compound  symmetry  system  theory  tensile surface stress averaged over directions [N/m]
FeNi3  P63/mmc  (10-11) surface, ending in FeNi over 2 Ni  r2SCAN meta-GGA  2.1